{"compound": "tetragonal Ru₄WTa₅", "space_group": "P4/mmm", "method": "MS1", "remark": "doubtful: it includes the strain energy of another functional's geometry", "formation energy per atom [eV per atom]": -0.31}
{"compound": "monoclinic Mo₈Ni₂Ta", "space_group": "C2/m", "method": "r2SCAN", "theoretical density [g/cc]": 10.74, "⟨dNN⟩ [angstrom]": 2.624, "lattice parameter a [angstrom]": 12.82, "unit-cell edge length b [angstrom]": 4.408, "unit cell dimension c [angstrom]": 6.868, "interaxial angle β in the conventional cell [°]": 121.9}
{"compound": "Ca2HfFeO6", "space_group": "Fm-3m", "method": "LDA", "mean density of states in a window of roughly ±0.2 eV centred on EF [states/eV per atom]": 0.333, "electron spin polarization in an energy window around EF [%]": -100, "highest spin magnetic moment among all atomic sites [Bohr magnetons]": 1.623}
{"compound": "rhombohedral HfCdO₃", "space_group": "R3̄", "method": "HSE06", "theoretical density [g/cc]": 8.568, "⟨dNN⟩ [angstrom]": 2.079, "lattice parameter a [angstrom]": 5.505, "unit cell dimension c [angstrom]": 15.02, "mean Hf-site bond distance (CN = 6) [angstrom]": 2.084}